tetragonal P42/nmc phase of ZrO2 with 6.25% Ge on cation sites, the dopants filling neighbouring cation planes one after another, planes normal to the polar phase's b axis, stress-free, Zr30Ge2O64 cell by GGA-PBEsol (remark: the same calculation in r2SCAN+rVV10 missed its lab check) => tr(ε^S)/3 (static, relative) 37.1, lowest principal static dielectric constant at constant strain 22.4, intermediate principal clamped static permittivity ε^S 42.1, largest principal static dielectric constant at fixed strain 46.8